Simulation summary

At the RPA@r²SCAN level, BaCaOsO₆ (space group P3) shows an energy of mixing from Ca2OsO6 and Ba2OsO6 in the P-3 structure of 40.12 meV/atom.